{"compound": "monoclinic hafnium oxide", "system": "Pb_Hf defect, μ_tot(q = -1) = 1 μB, μ_tot(q = -2) = 0 μB", "method": "r2SCAN", "remark": "one charge is never the lowest (negative U); the host also self-traps holes; such energies were too low in their lab check", "vertical emission energy for recombination of a valence band hole with the defect in charge state -2 [eV]": 1.46, "Franck-Condon photoionization energy for hole release from charge -1 [eV]": 3.33}
{"compound": "the reaction Al(C2H5)Cl* → Al(C2H5)* + Cl* on Al/Rh-terminated RhAl(110)", "method": "harmonic transition-state theory on optB88-vdW//rev-vdW-DF2", "remark": "the same calculation in rev-vdW-DF2 missed its lab check on barriers", "log10(k1/s⁻¹), forward step, T = 200 °C": 11.5, "log10(k1/s⁻¹), forward step, T = 300 °C": 11.7, "log10(k1/s⁻¹), forward step, T = 400 °C": 11.9, "log10 kb (s⁻¹ per site, unit coverages) at 300 °C": 12.2}
{"compound": "reaction SiBr* + H* → HBr* + Si* on Si-terminated hexagonal MoSi2(10-11)", "method": "harmonic transition-state theory on r2SCAN+rVV10//rev-vdW-DF2", "remark": "the same calculation in rev-vdW-DF2 missed its lab check on barriers", "lg(kf/s⁻¹) at 200 °C, site-normalised, unit coverages": -7.9, "lg(kf/s⁻¹) at 300 °C, site-normalised, unit coverages": -4.2, "lg(kf/s⁻¹) at 400 °C, site-normalised, unit coverages": -1.7, "log10 kb (s⁻¹ per site, unit coverages) at 300 °C": 7.5}
{"compound": "gas-phase dissociation Al2Cl6⁻ (rearranged) → AlCl3⁻ + AlCl3", "method": "ωB97M-V//ωB97X-D3(BJ)", "remark": "not checked against measurements", "dissociation energy D_0 [eV]": 1.48}
{"compound": "PH3 on a (2×2)-O overlayer at fcc hollows on Ir(111), θ_O = 1/4 ML", "system": "not dissociated, surface concentration 0.98E14 cm-2", "method": "r2SCAN+rVV10", "remark": "at best metastable, as a reacted form is lower in r2SCAN+rVV10", "E_def,surf [eV]": 0.13, "deformation energy of the adsorbate [eV]": 0.12, "ΔE_int of the deformed adsorbate and slab [eV]": -2.57, "nonlocal dispersion contribution to the adsorption energy [eV]": -0.29, "ΔZPE of adsorption [eV]": 0.13, "maximum harmonic frequency of the adsorbate [1/cm]": 2443}
{"compound": "CH2C(C)CCH(a) → CH2CC(a) + CHC(a) on the (110) face of CsCl-prototype RuSi terminated by both Ru and Si", "method": "harmonic transition-state theory on rev-vdW-DF2", "remark": "this method missed its lab check on barriers", "log10(k1/s⁻¹), forward step, T = 200 °C": 1.4, "log10(k1/s⁻¹), forward step, T = 300 °C": 3.6, "log10(k1/s⁻¹), forward step, T = 400 °C": 5.2, "log10 kb (s⁻¹ per site, unit coverages) at 300 °C": 3.2}
{"compound": "Rh(111) (clean surface)", "system": "surface Rh atom (bonded to 9 Rh, and to N and Si of the adsorbate; 0.1 Å above the adsorbate-free surface's top heavy atom) beside reacted SiMe3(NHSiMe3) (split into C4H13NSi2 (on Rh) and 2 × CH3 (on Rh)), at a coverage of 1.01/nm²", "method": "PBEsol ΔSCF on r2SCAN+rVV10 geometries", "remark": "its lab check passed, but had no case like this; other products may be lower", "BE(Rh 3d5/2) relative to the Fermi edge with single-line experimental calibration [eV]": 307.09, "Rh 3d5/2 binding energy shift relative to the substrate peak [eV]": -0.13}
{"compound": "second transition state in the aqueous cleavage of the Ge-Ge bond of GeH2(GeH3)-GeH3 (a cluster model of germanium) by water (helped by H3PO4)", "system": "3 further explicit waters, etchant at 1 mol/L, direct path with no adduct; at this point: H transfer", "method": "ωB97M-V/SMD//B3LYP-D4", "partial charge on the central Ge from IAO population analysis [e]": 0.67, "partial charge on the leaving germanium from intrinsic atomic orbital analysis [e]": -0.17}